| formula | space group | functional | remark | volume per atom [Å³/atom] |
|---|---|---|---|---|
| inverse spinel cobalt gallate | Imma, #74 | PBE+D3 | D3 may have made this false | 10.4 |